Calculations on PuPaLi2O6 in R-3 with r²SCAN yield an n-type DOS effective mass of 38 m₀, an effective density of states in the conduction band at 300 K of 5.9e+21 per cm³, an energy separation to the next conduction band of the same spin of 0.46 eV, a spin splitting between the conduction band edges of 0.36 eV, a mh of 5.3 m₀ and a valence band DOS mass of 5.2 m₀.
Calculations on Ni2PbTl3F9 in P-3m1 with r²SCAN+U yield an n-type DOS effective mass of 1.3 m₀, an effective density of states in the conduction band at 300 K of 3.6e+19 per cm³, an energy separation to the next conduction band of the same spin of 0.32 eV, a mh of 4.6 m₀, a valence band DOS mass of 6.0 m₀ and an effective density of states in the valence band at 300 K of 3.7e+20 per cm³.
With r²SCAN+rVV10, we obtain for Pt(SO4)2 in C2/m an n-type DOS effective mass of 2.9 m₀, an effective density of states in the conduction band at 300 K of 1.3e+20 per cm³, a CB1–CB2 separation of 0.25 eV, a mh of 5.4 m₀, a valence band DOS mass of 7.8 m₀ and an effective density of states in the valence band at 300 K of 5.5e+20 per cm³.
Calculations on MnZnCdTe3 in Imm2 with r²SCAN+rVV10 yield an n-type DOS effective mass of 0.26 m₀, an effective density of states in the conduction band at 300 K of 3.2e+18 per cm³, an energy separation to the next conduction band of the same spin of 0.24 eV, a mh of 0.89 m₀, a valence band DOS mass of 1.8 m₀ and an effective density of states in the valence band at 300 K of 6.1e+19 per cm³.
Calculations on AlCoSm3S7 in P6_3 with r²SCAN yield an n-type DOS effective mass of 5.0 m₀, an effective density of states in the conduction band at 300 K of 2.8e+20 per cm³, an energy separation to the next conduction band of the same spin of 0.44 eV, a mh of 5.7 m₀, a valence band DOS mass of 5.0 m₀ and an effective density of states in the valence band at 300 K of 2.8e+20 per cm³.
With r²SCAN+rVV10, we obtain for C8H8Br2 in P2_1/c an n-type DOS effective mass of 1.9 m₀, an effective density of states in the conduction band at 300 K of 6.4e+19 per cm³, a CB1–CB2 separation of 0.12 eV, a mh of 4.7 m₀, a valence band DOS mass of 9.7 m₀ and an effective density of states in the valence band at 300 K of 7.6e+20 per cm³.
Calculations on PuOF2 in C2/c with r²SCAN yield an n-type DOS effective mass of 5.1 m₀, an effective density of states in the conduction band at 300 K of 2.9e+20 per cm³, an energy separation to the next conduction band of the same spin of 0.16 eV, a spin splitting between the conduction band edges of 1.05 eV, a mh of 3.1 m₀ and a valence band DOS mass of 2.5 m₀.
With r²SCAN+rVV10, we obtain for Cs4RuO4 in C2/m an n-type DOS effective mass of 9.9 m₀, an effective density of states in the conduction band at 300 K of 7.8e+20 per cm³, an energy separation to the next conduction band of the same spin of 0.64 eV, a mh of 18 m₀, a valence band DOS mass of 12 m₀ and an effective density of states in the valence band at 300 K of 1e+21 per cm³.
With r²SCAN+rVV10, we obtain for Y2Te3 in R-3m an n-type DOS effective mass of 1.5 m₀, an effective density of states in the conduction band at 300 K of 4.4e+19 per cm³, a CB1–CB2 separation of 1.00 eV, a mh of 0.64 m₀, a valence band DOS mass of 1.7 m₀ and an effective density of states in the valence band at 300 K of 5.6e+19 per cm³.
Calculations on ordered Rb0.4K0.6F in C2/m with r²SCAN yield an n-type DOS effective mass of 0.55 m₀, an effective density of states in the conduction band at 300 K of 1e+19 per cm³, a CB1–CB2 separation of 1.76 eV, a mh of 19 m₀, a valence band DOS mass of 14 m₀ and an effective density of states in the valence band at 300 K of 1.3e+21 per cm³.
With r²SCAN+rVV10, we obtain for Nb3SeI6Br in P3m1 an n-type DOS effective mass of 1.3 m₀, an effective density of states in the conduction band at 300 K of 3.5e+19 per cm³, a CB1–CB2 separation of 0.87 eV, a mh of 4.8 m₀, a valence band DOS mass of 7.6 m₀ and an effective density of states in the valence band at 300 K of 5.2e+20 per cm³.
With r²SCAN, we obtain for PuBa2CsO5 in Immm an n-type DOS effective mass of 14 m₀, an effective density of states in the conduction band at 300 K of 1.3e+21 per cm³, an energy separation to the next conduction band of the same spin of 0.07 eV, a spin splitting between the conduction band edges of 0.52 eV, a mh of 3.1 m₀ and a valence band DOS mass of 2.5 m₀.
With r²SCAN+rVV10, we obtain for Cs2NiCrSe4 in C2/c an n-type DOS effective mass of 5.2 m₀, an effective density of states in the conduction band at 300 K of 3e+20 per cm³, an energy separation to the next conduction band of the same spin of 0.00 eV, a mh of 5.1 m₀, a valence band DOS mass of 5.1 m₀ and an effective density of states in the valence band at 300 K of 2.9e+20 per cm³.
Calculations on AlBiBa2O6 in R-3m with r²SCAN yield an n-type DOS effective mass of 0.34 m₀, an effective density of states in the conduction band at 300 K of 4.9e+18 per cm³, a CB1–CB2 separation of 1.08 eV, a mh of 2.9 m₀, a valence band DOS mass of 2.5 m₀ and an effective density of states in the valence band at 300 K of 9.7e+19 per cm³.
Calculations on Mo3P4O16 in P2_1/c with r²SCAN+U yield an n-type DOS effective mass of 13 m₀, an effective density of states in the conduction band at 300 K of 1.2e+21 per cm³, an energy separation to the next conduction band of the same spin of 0.00 eV, a spin splitting between the conduction band edges of 1.13 eV, a mh of 7.2 m₀ and a valence band DOS mass of 3.3 m₀.
Calculations on PtCoSbO6 in P4_2nm with r²SCAN+U yield an n-type DOS effective mass of 17 m₀, an effective density of states in the conduction band at 300 K of 1.8e+21 per cm³, an energy separation to the next conduction band of the same spin of 0.00 eV, a mh of 4.6 m₀, a valence band DOS mass of 6.5 m₀ and an effective density of states in the valence band at 300 K of 4.2e+20 per cm³.
Calculations on MnFr2Cl6 in Fm-3m with r²SCAN+U+rVV10 yield an n-type DOS effective mass of 2.2 m₀, an effective density of states in the conduction band at 300 K of 8.4e+19 per cm³, an energy separation to the next conduction band of the same spin of 0.16 eV, a mh of 3.4 m₀, a valence band DOS mass of 11 m₀ and an effective density of states in the valence band at 300 K of 8.6e+20 per cm³.
Calculations on FeCdKCl5 in C2/c with r²SCAN+U+rVV10 yield an n-type DOS effective mass of 19 m₀, an effective density of states in the conduction band at 300 K of 2.1e+21 per cm³, an energy separation to the next conduction band of the same spin of 0.00 eV, a mh of 26 m₀, a valence band DOS mass of 15 m₀ and an effective density of states in the valence band at 300 K of 1.5e+21 per cm³.
Calculations on ScRb2F5 in C2/m with r²SCAN yield an n-type DOS effective mass of 10 m₀, an effective density of states in the conduction band at 300 K of 8.4e+20 per cm³, a CB1–CB2 separation of 0.17 eV, a mh of 32 m₀, a valence band DOS mass of 32 m₀ and an effective density of states in the valence band at 300 K of 4.5e+21 per cm³.
With r²SCAN+rVV10, we obtain for C2H7N4NaO2 in Pnma an n-type DOS effective mass of 9.7 m₀, an effective density of states in the conduction band at 300 K of 7.6e+20 per cm³, a CB1–CB2 separation of 0.00 eV, a mh of 9.9 m₀, a valence band DOS mass of 12 m₀ and an effective density of states in the valence band at 300 K of 1.1e+21 per cm³.
With r²SCAN+rVV10, we obtain for SmCaCsCl6 in P-31c an n-type DOS effective mass of 16 m₀, an effective density of states in the conduction band at 300 K of 1.7e+21 per cm³, a CB1–CB2 separation of 0.00 eV, a mh of 6.1 m₀, a valence band DOS mass of 10 m₀ and an effective density of states in the valence band at 300 K of 8e+20 per cm³.
With r²SCAN+rVV10, we obtain for CuCs5PoO2 in P4/mmm an n-type DOS effective mass of 0.56 m₀, an effective density of states in the conduction band at 300 K of 1.1e+19 per cm³, a CB1–CB2 separation of 1.13 eV, a mh of 2.9 m₀, a valence band DOS mass of 8.8 m₀ and an effective density of states in the valence band at 300 K of 6.6e+20 per cm³.
Calculations on Ta2Ti2Cu3O12 in C2/m with r²SCAN yield an n-type DOS effective mass of 3.4 m₀, an effective density of states in the conduction band at 300 K of 1.6e+20 per cm³, an energy separation to the next conduction band of the same spin of 0.09 eV, a mh of 2.9 m₀, a valence band DOS mass of 4.0 m₀ and an effective density of states in the valence band at 300 K of 2e+20 per cm³.
With r²SCAN+U+rVV10, we obtain for RbTlMnBr4 in P21/m an n-type DOS effective mass of 0.86 m₀, an effective density of states in the conduction band at 300 K of 2e+19 per cm³, an energy separation to the next conduction band of the same spin of 0.18 eV, a mh of 10 m₀, a valence band DOS mass of 12 m₀ and an effective density of states in the valence band at 300 K of 1.1e+21 per cm³.